Simulation summary

r2SCAN run on Ca2YZn3 (P4/mmm) finished: interband imaginary permittivity ε″ at 0.5 eV = 68, interband imaginary permittivity ε″ at 0.75 eV = 26, interband imaginary permittivity ε″ at 1 eV = 15, interband imaginary permittivity ε″ at 1.25 eV = 13, interband imaginary permittivity ε″ at 1.5 eV = 11, interband imaginary permittivity ε″ at 2 eV = 11